{"compound": "gas-phase dissociation ZnMe(OPh)⁺ → Zn(OPh) + CH3⁺", "method": "ωB97M-V//ωB97X-D3(BJ)", "remark": "not checked against measurements", "ΔE_diss(0 K) [eV]": 5.47}